Task: estimate the rev-vdW-DF2 result for Ga1 In1 S1 Te1 (space group Pm) (Pm ordering, 0% unlike pairs).
Answer: energy relative to the Pm ordering with 100% unlike pairs 8.020 meV/atom